First-principles data

Calculations on Cu$_{2}$SnGeO$_{6}$ [R3] with SevenNet-0 (machine-learned potential) yield a second-order elastic constant C$_{11}$ of 233.8 GPa, a second-order elastic constant C$_{12}$ of 150.4 GPa, a second-order elastic constant C$_{13}$ of 64.85 GPa, a second-order elastic constant C$_{33}$ of 122.1 GPa and a second-order elastic constant C$_{44}$ of -17.95 GPa.

Calculations on SrVF7 [P21/m] with r2SCAN meta-GGA yield a calculated gap between occupied and unoccupied bands at the sampled k-points (may overestimate the band gap, reported as 0 below 0.1 eV) of 2.42 eV.

With DFT (PBE), we obtain for Ni$_{2}$SeO [P4/mmm] (using the Ni$_{2}$SO cell parameters) a density of electronic states g(E) within roughly 0.2 eV on either side of the Fermi level of 0.767 states/eV per atom, an average electron speed at the Fermi level of 5.014 10⁵ m/s and a largest local magnetic moment (spin contribution) of 0.000 μ_B.

Calculations on PbTi$_{2}$HfS$_{6}$ [P4/mmm] with DFT-LDA (remark: doubtful: it includes the strain energy of another functional's geometry) yield a ΔE$_{f}$ of -0.9 eV atom⁻¹.